Computed values

Formula & Symmetry & System & Functional & Remark & Result \\
\hline
ZrTiN & No. 31 & - & DFT-PBEsol & - & density of states within about 0.2 eV of the Fermi level 0.507 states/eV per atom; shear modulus (Hill average) 104.3 GPa; Young's modulus (Hill average) 265.9 GPa; Poisson's ratio (Hill average) 0.275; longitudinal speed of sound in a polycrystal 7.425 km/s; transverse speed of sound in a polycrystal 4.136 km/s \\
MoPt(110) & No. 51 & 8.1 Å thick layer & DFT-r2SCAN & - & density of states within about 0.2 eV of the Fermi level 0.865 states/eV per atom \\
Ta3W2Mo(010) & No. 65 & 13.6 Å thick layer & AM05 & - & density of states within about 0.2 eV of the Fermi level 0.816 states/eV per atom \\
Pt2CuIn4(11-20) & No. 166 & 6.4 Å thick layer & DFT (LDA) & - & density of states within about 0.2 eV of the Fermi level 0.519 states/eV per atom \\
W2GeSi3 & Immm & (010) surface, 11.9 Å film & MGGAC & - & density of states within about 0.2 eV of the Fermi level 0.320 states/eV per atom \\
Pd3AsSe & No. 12 & - & r2SCAN+rVV10 & - & density of states within about 0.2 eV of the Fermi level 0.548 states/eV per atom \\
Mg8ScPt6(0001) & No. 148 & 10.8 Å thick layer & DFT-PBEsol & - & density of states within about 0.2 eV of the Fermi level 0.452 states/eV per atom \\
Ag2Te2Se & No. 12 & - & DFT-PBEsol & - & density of states within about 0.2 eV of the Fermi level 0.531 states/eV per atom \\
Zr3Rh2NiGa3 & P-62m & (10-10) surface, 12.3 Å film & BEEF-vdW & - & density of states within about 0.2 eV of the Fermi level 0.679 states/eV per atom \\
LaIrNi2 & No. 160 & - & DFT-HSE06 & - & density of states within about 0.2 eV of the Fermi level 0.428 states/eV per atom; mean Fermi velocity 4.743 10⁵ m/s \\
V5Si(100) & No. 65 & 4.1 Å thick layer & DFT-PBEsol & - & density of states within about 0.2 eV of the Fermi level 1.313 states/eV per atom \\
YScAu2Ge2 & P3m1 & - & rev-vdW-DF2 & - & density of states within about 0.2 eV of the Fermi level 0.337 states/eV per atom \\
rhombohedral La2CoMnO6 & - & - & DFT-PBEsol & - & density of states within about 0.2 eV of the Fermi level 0.529 states/eV per atom; spin polarisation near the Fermi level -84.61 %; shear modulus (Hill average) 44.80 GPa; Young's modulus (Hill average) 124.1 GPa; elastic constant C11 241.3 GPa; elastic constant C12 167.1 GPa \\
Hf2ZrCoCu2Al3 & No. 38 & - & WC & - & density of states within about 0.2 eV of the Fermi level 0.727 states/eV per atom \\
ScAu3 & No. 59 & - & TASK & - & density of states within about 0.2 eV of the Fermi level 0.336 states/eV per atom \\
TiNb4 & C2/m & (100) surface, 20.2 Å film & DFT-PBEsol & - & density of states within about 0.2 eV of the Fermi level 1.444 states/eV per atom \\
Y6In2C & Fm-3m & - & DFT-HSE06 & - & density of states within about 0.2 eV of the Fermi level 0.694 states/eV per atom \\
Fe2CoNi3(100) & No. 65 & 6.9 Å thick layer & DFT-PBEsol & - & density of states within about 0.2 eV of the Fermi level 0.940 states/eV per atom; largest spin moment on one atom 2.936 μB \\
LaYZn2In2(11-20) & No. 164 & 4.6 Å thick layer & AM05 & - & density of states within about 0.2 eV of the Fermi level 0.873 states/eV per atom \\
TaNb2Ru5(100) & No. 55 & 13.5 Å thick layer & BEEF-vdW & - & density of states within about 0.2 eV of the Fermi level 0.723 states/eV per atom \\
HfTaS2Se2 & No. 10 & - & r2SCAN+rVV10 & - & density of states within about 0.2 eV of the Fermi level 0.332 states/eV per atom \\
Fe2Ir5Ni2 & - & (001) film, about 11 Å thick (on the ordered crystal's own axes) & DFT-r2SCAN & not the ground state & density of states within about 0.2 eV of the Fermi level 1.009 states/eV per atom; spin polarisation near the Fermi level -8.66 %; largest spin moment on one atom 3.247 μB \\
Pd2Ni6N(111) & No. 225 & 12.7 Å thick layer & DFT-HSE06 & - & density of states within about 0.2 eV of the Fermi level 0.722 states/eV per atom \\
PtFeO2 & - & (11-20) film, about 8 Å thick (on the ordered crystal's own axes), with Co for the outermost Fe & vdW-DF2 & - & density of states within about 0.2 eV of the Fermi level 0.853 states/eV per atom; spin polarisation near the Fermi level -30.31 %; largest spin moment on one atom 1.885 μB \\
W2Pt4Ni3 & - & (100) film, about 8 Å thick (on the ordered crystal's own axes), with Co for the outermost Ni & DFT-r2SCAN & - & density of states within about 0.2 eV of the Fermi level 0.608 states/eV per atom; spin polarisation near the Fermi level -31.21 %; largest spin moment on one atom 2.084 μB \\
Ti4In & - & (010)-oriented slab, film thickness ca. 8 Å, Miller indices {001} referred to the underlying tetragonal lattice & DFT-PBEsol & doubtful: the cells may be in different spin or electronic states, so their differences needn't come from the stated change & density of states within about 0.2 eV of the Fermi level 1.813 states/eV per atom \\
Ru4Ni3 & - & (100)-oriented slab, ~8 Å thick ({221} of the parent cubic lattice) & HISS & - & density of states within about 0.2 eV of the Fermi level 0.834 states/eV per atom \\
In5Bi(10-10) & No. 155 & 9.9 Å thick layer & DFT-PBEsol & doubtful: the cells may differ in a second way, such as a distortion that only some of them made, so their differences needn't come from the stated change & density of states within about 0.2 eV of the Fermi level 0.389 states/eV per atom \\
TaW5Mo4 & P4/mmm & (110) surface, 8.9 Å film & DFT-r2SCAN & - & density of states within about 0.2 eV of the Fermi level 0.732 states/eV per atom \\
Hf2Zn2Ga & No. 65 & - & DFT-PBEsol & - & density of states within about 0.2 eV of the Fermi level 0.455 states/eV per atom; shear modulus (Hill average) 71.70 GPa; Young's modulus (Hill average) 180.5 GPa; Poisson's ratio (Hill average) 0.259; longitudinal speed of sound in a polycrystal 4.458 km/s; transverse speed of sound in a polycrystal 2.543 km/s \\
Ca3Zn & Pnma & (100) surface, 3.9 Å film & DFT-r2SCAN & - & density of states within about 0.2 eV of the Fermi level 0.751 states/eV per atom \\
CoPt2Ni3 & Cm & (010) surface, 7.9 Å film & HISS & - & density of states within about 0.2 eV of the Fermi level 0.186 states/eV per atom; spin polarisation near the Fermi level 0.61 %; largest spin moment on one atom 2.508 μB \\